First-principles data

Q: What does a learned potential, quasi-harmonic to first order, on a structure that the potential relaxed and DFT didn't give for MgPd6SnB in P4/nmm?
A: The αc (300 K, MLIP) is 11.0 ppm/°C.

Task: estimate the a learned potential, quasi-harmonic to first order, on a structure that the potential relaxed and DFT didn't result for BaPt4Ge12 in Im-3.
Answer: αc (300 K, MLIP) 9.5 ppm/°C

Q: What does a learned potential, quasi-harmonic to first order, on a structure that the potential relaxed and DFT didn't give for PrMgAu2 in P6_3/mmc?
A: The αc (300 K, MLIP) is 10.8 ppm/°C.

Q: What does a learned potential, quasi-harmonic to first order, on a structure that the potential relaxed and DFT didn't give for Au4Al in P2_13?
A: The αc (300 K, MLIP) is 14.4 ppm/°C.

Task: estimate the a learned potential, quasi-harmonic to first order, on a structure that the potential relaxed and DFT didn't result for Ni4AlB4 in Immm.
Answer: αc (300 K, MLIP) 6.8 ppm/°C

Task: estimate the a learned potential, quasi-harmonic to first order, on a structure that the potential relaxed and DFT didn't result for LuCuBC in P4/nmm.
Answer: αc (300 K, MLIP) 8.9 ppm/°C

Task: estimate the a learned potential, quasi-harmonic to first order, on a structure that the potential relaxed and DFT didn't result for Ti2WGe2 in P4/mbm.
Answer: αc (300 K, MLIP) 13.1 ppm/°C

Task: estimate the a learned potential, quasi-harmonic to first order, on a structure that the potential relaxed and DFT didn't result for C40 NbGe2.
Answer: αc (300 K, MLIP) 9.5 ppm/°C

Task: estimate the a learned potential, quasi-harmonic to first order, on a structure that the potential relaxed and DFT didn't result for Zr3W2Al3B in P6_3/mcm.
Answer: αc (300 K, MLIP) 4.4 ppm/°C

Task: estimate the a learned potential, quasi-harmonic to first order, on a structure that the potential relaxed and DFT didn't result for Yb2Y2Sb3 in I213.
Answer: αc (300 K, MLIP) 13.2 ppm/°C

Q: What does a learned potential, quasi-harmonic to first order, on a structure that the potential relaxed and DFT didn't give for BaLa2PtO5 in P4/mbm?
A: The αc (300 K, MLIP) is 6.0 ppm/°C.

Q: What does a learned potential, quasi-harmonic to first order, on a structure that the potential relaxed and DFT didn't give for MoCoB4 in P-6m2?
A: The αc (300 K, MLIP) is 4.6 ppm/°C.

Q: What does a learned potential, quasi-harmonic to first order, on a structure that the potential relaxed and DFT didn't give for LiDy2Rh2Bi2 in P-4m2?
A: The αc (300 K, MLIP) is 13.9 ppm/°C.

Q: What does a learned potential, quasi-harmonic to first order, on a structure that the potential relaxed and DFT didn't give for BaTb2MgO5 in Immm?
A: The αc (300 K, MLIP) is 12.0 ppm/°C.

Q: What does a learned potential, quasi-harmonic to first order, on a structure that the potential relaxed and DFT didn't give for Cu3Ge4As7 in R3?
A: The αc (300 K, MLIP) is 7.3 ppm/°C.

Task: estimate the a learned potential, quasi-harmonic to first order, on a structure that the potential relaxed and DFT didn't result for La5Pt3Al2 in I2_13.
Answer: αc (300 K, MLIP) 10.1 ppm/°C